DFT results

When AlZn$_{4}$Pt$_{2}$Si in P$\bar{6}$m2 is calculated with TASK, the density of states within about 0.2 eV of the Fermi energy is 0.127 states/eV per atom.
When Cu$_{3}$Rh$_{2}$ in I4/mmm is calculated with r²SCAN, the density of states within about 0.2 eV of the Fermi energy is 0.856 states/eV per atom, the spin polarization near the Fermi level is -45.97 % and the maximum site-projected spin moment is 0.768 μB.
When CdTaHf in P4/nmm (on the lattice of HfTaAg) is calculated with HSE12, the density of states within about 0.2 eV of the Fermi energy is 0.450 states/eV per atom.
We ran r2SCAN+rVV10+SOC on NbTiPb$_{2}$O$_{6}$ in P4/mmm (+2% biaxial strain in the (001) plane) and found that its density of states within about 0.2 eV of the Fermi energy is 0.303 states/eV per atom, its E$_{strain}$ is 11.28 meV per atom and its average in-plane normal stress (+ tensile, − compressive) is 6.768 GPa.
We ran MS-B86bl on HfGe in Cmcm and found that its density of states within about 0.2 eV of the Fermi energy is 0.301 states/eV per atom.
When NiYB$_{2}$ in Amm2 (+2.25% uniaxial strain along [100]) is calculated with SCAN+rVV10, the density of states within about 0.2 eV of the Fermi energy is 0.548 states/eV per atom, the average Fermi velocity is 2.883 10⁵ m/s, the E$_{strain}$ is 3.766 meV per atom and the uniaxial stress σ (positive in tension) is 3.749 GPa.
We ran MS0 on AgPt$_{2}$ in P$\bar{3}$m1 and found that its density of states within about 0.2 eV of the Fermi energy is 0.979 states/eV per atom and its average Fermi velocity is 4.689 10⁵ m/s.
We ran r²SCAN on Ca$_{4}$GeP in P4/mmm and found that its density of states within about 0.2 eV of the Fermi energy is 0.395 states/eV per atom, its polarization-averaged intraband plasma energy is 2.625 eV, its basal-plane Drude plasma energy ħω_p is 2.502 eV, its ħω_p,c is 2.855 eV, its ρ$_{0λ}$ averaged over transport directions is 30.54 10⁻¹⁶ Ω m² and its basal-plane ρλ is 33.06 10⁻¹⁶ Ω m².
When CdY$_{2}$La in P4/mmm is calculated with GGA-PBEsol, the density of states within about 0.2 eV of the Fermi energy is 1.378 states/eV per atom, the average Fermi velocity is 2.511 10⁵ m/s, the G$_{Hill}$ is 21.12 GPa, the polycrystalline Young's modulus (Hill) is 53.70 GPa, the single-crystal elastic constant C11 is 70.13 GPa and the single-crystal elastic constant C12 is 20.16 GPa.
When BaSi in Imma is calculated with N12, the density of states within about 0.2 eV of the Fermi energy is 0.370 states/eV per atom and the average Fermi velocity is 4.984 10⁵ m/s.
When Al$_{3}$IrTi$_{2}$ in R$\bar{3}$m is calculated with DFT-LDA, the density of states within about 0.2 eV of the Fermi energy is 0.830 states/eV per atom.
When tetragonal IrTi is calculated with mBEEF, the density of states within about 0.2 eV of the Fermi energy is 0.836 states/eV per atom and the average Fermi velocity is 4.593 10⁵ m/s.